Computed values

According to r2SCAN+rVV10, Cmcm ScSi(010) on P-3m1 ThCu2P2(10-11) (remark: this method failed a lab check: work of separation) has a work of separation of 1.89 J/m².
At the r2SCAN+rVV10 level, cubic GaN(110) deposited on cubic La2Hf2O7(110) shows a work of separation of 1.03 J/m², a shortest distance across of 1.88 Å and an interface dipole of 0.81 eV.
According to r2SCAN+rVV10 with HSE06 band edges, the cubic CoS2(100)/cubic GaP(100) interface (remark: this method failed a lab check: a barrier's change between two metals on one substrate) has an electron barrier of 1.67 eV and a hole barrier of 0.54 eV.
At the r2SCAN+rVV10 level, Ga(010) on a Si2N2O(110) substrate (remark: this method failed its lab check) shows a work of separation of 1.63 J/m², a work of adhesion (at most twice the metal's surface energy) of 1.63 J/m² and a contact angle of 76 degrees.
At the r2SCAN+rVV10 with HSE06 band edges level, the cubic FeNi3(110)/cubic AgSbF6(110) interface (remark: this method failed a lab check: a barrier's change between two metals on one substrate) shows an electron barrier of 1.55 eV and a hole barrier of 1.79 eV.
According to r2SCAN+rVV10, monoclinic MoO2(10-1) deposited on cubic AlAs(110) has a shortest distance across of 1.76 Å and an interface dipole of -0.27 eV.
According to r2SCAN+rVV10, TiN(001) on an anatase-structured TiO2(001) substrate has a spacing of 1.86 Å.
According to r2SCAN+rVV10 with HSE06 band edges, P-6m2 WN(10-10) on P21/m HfSe3(001) (remark: this method failed a lab check: a barrier's change between two metals on one substrate) has an electron barrier of 0.34 eV and a hole barrier of 0.49 eV.